First-principles data

HSE gives Ca2O4Pt (Cmmm, No. 65) a computed minimum direct band gap of 3.43 eV and a computed Eg (with SOC) of 3.15 eV.